Simulation summary

## FeMoTe2 (P3m1)
r²SCAN+rVV10 results
bulk modulus divided by modulus of rigidity: 1.85
longitudinal speed of sound: 3.19 km/s
transverse sound velocity: 1.79 km/s
Debye sound velocity v_D: 1.99 km/s
Debye temp.: 208 K
theoretical minimum κ_L: 0.46 W/(m K)

## Ti3CTe3 (P21/m)
r2SCAN results
⟨ε_2^inter⟩ (800–2500 nm): 18

## Dy(H2PO2)3 (C2/m, monoclinic)
r²SCAN+rVV10 shifted to the HSE06 gap results
remark: 4f levels left out
E_onset (direct absorption, α = 1/μm): 7.13 eV
calculated energy difference ΔE (absorption onset minus band gap): 0.40 eV
E_onset (direct absorption, α = 10/μm): 7.66 eV
direct optical absorption coefficient α at λ = 589 nm: 0.00 per μm
ideal solar cell efficiency η (thickness L = 0.5 μm, direct absorption): 0.0 %

## YFePt6 (P4/mmm, tetragonal)
r2SCAN results
C11: 281 GPa
C12: 176 GPa
C13: 174 GPa
C33: 290 GPa
C44: 104 GPa
C66: 98.1 GPa

## Li3LuBr6 (C2, monoclinic)
r²SCAN+rVV10 results
shortest Li–Br bond length: 2.69 Å
shortest Lu–Br bond length: 2.73 Å

## BaPa2S6 (P-31m, trigonal)
r²SCAN+rVV10 results
hole effective mass m_h* in the (001) plane: 0.78 m0
hole mass parallel to the c-axis: 1.4 m0

## VCrIrAl (F-43m)
r2SCAN results
plasma frequency: 3.76 eV
√⟨v_F²⟩: 3.76 ×10⁵ m/s
figure of merit ρ_0λ: 14.0 ×10⁻¹⁶ Ω m²
degree of transport spin polarisation: -100 %

## Sc3Au3Sb4 (I-43d, cubic)
r2SCAN results
Sb 5p orbital occupancy per atom: 3.8
centroid of the occupied Sb 5p PDOS (E_VBM = 0): -2.94 eV

## LaAu2Bi (P6_3/mmc, hexagonal)
r²SCAN+rVV10 results
real part of the dielectric constant at a wavelength of 633 nm: -3.9
imaginary permittivity ε″ at 633 nm: 18

## FeRu6Al5 (Cmmm, orthorhombic)
r2SCAN results
Fe 3d orbital occupancy per atom: 6.4
centroid of the occupied Fe 3d PDOS (E_F = 0): -3.36 eV
Ru 4d orbital occupancy per atom: 7.6
centroid of the occupied Ru 4d PDOS (E_F = 0): -2.27 eV
Al 3p orbital occupancy per atom: 2.0
centroid of the occupied Al 3p PDOS (E_F = 0): -3.69 eV

## MgSn4Te5 (R-3m)
HSE06 results
calculated electronic band gap: 0.2 eV

## Bi2AsS2 (C2/m, monoclinic)
r²SCAN+rVV10 shifted to the HSE06 gap results
calculated energy difference ΔE (absorption onset minus band gap): 0.17 eV
E_onset (direct absorption, α = 10/μm): 1.58 eV
direct optical absorption coefficient α at λ = 589 nm: 16 per μm
ideal solar cell efficiency η (thickness L = 0.5 μm, direct absorption): 19.3 %

## MgIn4Sn (C2/c, monoclinic)
r2SCAN results
width of the photon-energy range with hyperbolic dispersion: 0.00 eV
⟨ε_2^inter⟩ (800–2500 nm): 92

## Cs2Rb3InBr6 (C2/m)
r²SCAN+rVV10 results
energy above the convex hull: 45 meV/atom
atomisation energy per atom: 3.06 eV per atom
density ρ: 3.72 g/cm^3

## Ga27As25N2 (R3m, rhombohedral)
r2SCAN results
As 4p orbital occupancy per atom: 3.6
centroid of the occupied As 4p PDOS (E_F = 0): -3.06 eV
N 2p orbital occupancy per atom: 4.1
centroid of the occupied N 2p PDOS (E_F = 0): -4.43 eV

## Y6GaSi2 (Immm, orthorhombic)
r2SCAN results
interband ε_2 at 0.5 eV: 43
interband ε_2 at 0.75 eV: 28
interband ε_2 at 1 eV: 23
interband ε_2 at 1.25 eV: 25
interband ε_2 at 1.5 eV: 24
interband ε_2 at 2 eV: 19